monoclinic Ni-Rh-Zn compound Ni₂Rh₄Zn (C2/m); DFT-r2SCAN; nearest-neighbour Ni–Rh distance: 2.56 Å; nearest-neighbour Rh–Zn distance: 2.64 Å
Ba5SiSb2 (Pnma); r²SCAN+rVV10; energy offset between the first and second valence bands: 0.00 eV
orthorhombic Nb-Mo-Rh compound Nb₄MoRh₅ (Pmmm); DFT-r2SCAN; CIE L*: 84; CIELAB a*: -1; b*: 0.00; chroma (C*_ab): 1
orthorhombic rhodium hafnium germanide Rh₂HfGe (Cmcm); DFT-r2SCAN; reflectance dip wavelength: 390 nm; reflectance at the dip minimum: 41 %
Tl2SrO4 (Pnma); DFT-HSE06; theoretical bandgap energy: 1.19 eV
tetragonal iron zinc carbide Fe₆Zn₂C (P4/mmm); DFT-r2SCAN; avg. Bader vol. (Fe): 11.4 Å³; avg. Bader vol. (Zn): 12.8 Å³; avg. Bader vol. (C): 9.0 Å³
orthorhombic Ca-Ag-In compound Ca₆Ag₅In (Cmmm); DFT-r2SCAN; imaginary part of the interband dielectric function at 0.5 eV: 96; imaginary part of the interband dielectric function at 0.75 eV: 39; imaginary part of the interband dielectric function at 1 eV: 14; imaginary part of the interband dielectric function at 1.25 eV: 7.3; imaginary part of the interband dielectric function at 1.5 eV: 5.9; imaginary part of the interband dielectric function at 2 eV: 5.8
cubic LiCs₂AsI₆ (Fm3̄m); r²SCAN shifted to the HSE06 gap with spin–orbit coupling; static refractive index n(0): 2.40; high-frequency dielectric constant: 5.75; 589 nm refractive index: 2.87; threshold energy for direct absorption of 1 per micrometer: 2.22 eV; theoretical energy difference ΔE (absorption onset minus band gap): 0.30 eV; threshold energy for direct absorption of 10 per micrometer: 2.43 eV
tetragonal Nb-Ru-Pt-Ga compound NbRuPtGa (I4̄m2); DFT-r2SCAN; absolute value of the nuclear quadrupole coupling constant of ruthenium: 24.2 MHz; highest NQR transition frequency for Ru: 7.25 MHz; EFG tensor eigenvalue V_zz for Ga: 3.29 ×10²¹ V/m²; η_Q(Ga): 0.00; absolute value of the nuclear quadrupole coupling constant of gallium: 13.6 MHz; highest NQR transition frequency for Ga: 6.81 MHz
tetragonal titanium cobalt silicide Ti₄CoSi (P4/mcc); DFT-r2SCAN; EFG tensor eigenvalue V_zz for Ti: 2.37 ×10²¹ V/m²; η_Q(Ti): 0.46; absolute value of the nuclear quadrupole coupling constant of titanium: 14.2 MHz; highest NQR transition frequency for Ti: 2.97 MHz; EFG tensor eigenvalue V_zz for Co: -4.94 ×10²¹ V/m²; η_Q(Co): 0.00
triclinic potassium aluminum bromide KAlBr₆ (P1); r²SCAN+rVV10 shifted to the HSE06 gap; n (λ = 589 nm, E at 27° to c): 1.70; principal refractive index at 589 nm (31° from b): 1.73; refractive index n at 43° from [100] (λ = 589 nm): 2.33
Ca2Au2Bi (Cmmm); r²SCAN+rVV10; 400–700 nm absorption cross section per volume of a sphere in water in the small-particle limit: 19 μm²/μm³; 700–1350 nm absorption cross section per volume of a sphere in water in the small-particle limit: 6.3 μm²/μm³
La2YAl (P4mm); DFT-r2SCAN; per-atom electron population of the occupied La(5d) states: 2.3; band center ε_5d − E_F of occupied La states: -1.06 eV; per-atom electron population of the occupied La(4f) states: 0.1; band center ε_4f − E_F of occupied La states: -0.69 eV; per-atom electron population of the occupied Y(4d) states: 2.0; band center ε_4d − E_F of occupied Y states: -1.31 eV
hexagonal Sc-Rh-In compound Sc₃Rh₂In₃ (P6̄2m); DFT-r2SCAN; EFG tensor eigenvalue V_zz for In: -10.4 ×10²¹ V/m²; η_Q(In): 0.81; absolute value of the nuclear quadrupole coupling constant of indium: 195 MHz; highest NQR transition frequency for In: 30.7 MHz
monoclinic Sr₂VP₃O₁₂ (C2/c); DFT-r2SCAN; m_e* along c: 1.2 m0
orthorhombic Ta-Nb-Ga compound TaNb₃Ga₂ (Cmmm); DFT-r2SCAN; cell volume per atom: 16.9 A^3/atom
orthorhombic TlIO₂Cl₂ (Cmcm); r²SCAN+rVV10; m_e*[100]: 0.20 m0; m_e* along c: 0.34 m0; b-axis electron effective mass: 26 m0
triclinic C₁₁H₂₀N₂O₃ (P1); r²SCAN+rVV10; hole effective mass along [010]: 2.2 m0; hole eff. mass (5° from bc-plane normal): 40 m0
BiCuSe3 (C2/m); r²SCAN+rVV10; absolute value of the nuclear quadrupole coupling constant of copper: 15.0 MHz; highest NQR transition frequency for Cu: 7.60 MHz
triclinic molybdenum rhenium telluride MoRe₂Te₄ (P1); r²SCAN+rVV10; per-atom electron population of the occupied Mo(4d) states: 5.3; occupied Mo 4d band center relative to the valence band maximum: -2.75 eV; per-atom electron population of the occupied Re(5d) states: 6.0; occupied Re 5d band center relative to the valence band maximum: -3.17 eV; per-atom electron population of the occupied Te(5s) states: 1.8; occupied Te 5s band center relative to the valence band maximum: -11.55 eV
orthorhombic Ta₄GaTe₆Se₂ (Imm2); r²SCAN+rVV10; Bader partial charge averaged over Ga sites: 0.66 e; Bader partial charge averaged over Ta sites: 1.27 e; Bader partial charge averaged over Te sites: -0.66 e; Bader partial charge averaged over Se sites: -0.88 e
NaUVO5 (C2/c); r²SCAN+U; m*_DOS (electrons): 3.5 m0; 300 K effective density of conduction-band states N_C: 1.7e+20 per cm³; energy separation to the next conduction band of the same spin: 0.06 eV; energy distance to the bottom of the conduction band of opposite spin: 0.56 eV; m_h: 11 m0; hole DOS effective mass: 11 m0
tetragonal Ni-Pt-Cu compound Ni₅Pt₄Cu₄ (I4/m); DFT-r2SCAN; Bader partial charge averaged over Ni sites: 0.27 e; Bader partial charge averaged over Pt sites: -0.57 e; Bader partial charge averaged over Cu sites: 0.22 e
monoclinic Ag-Zn-Al compound Ag₇Zn₂Al₃ (P2/m); DFT-r2SCAN; real part ε_1 of the complex permittivity for 633 nm light: -19; imaginary dielectric function ε_2(633 nm): 17